DFT results

A Ga atom (bonded to 5 O at 1.82 to 2.18 Å) in Ga2O3 (amorphous) (defect-free, quenched sample 7) was studied in r2SCAN with semicore states (remark: such values missed their lab check; a learned potential made the glass), where its ⁷¹Ga quadrupolar coupling constant C_Q equals -22.5 MHz.